- amorphous InGaZnO4 with a low mass density of 4.75 g cm⁻³, Ga atom (bonded to 4 O at 1.82 to 1.88 Å) (the 3rd highest in coupling of 3 such), no defects, quench #2: HSE06 on r²SCAN geometries (remark: such values missed their lab check; a learned potential made the glass) ⁷¹Ga QCC (C_Q) -9.3 MHz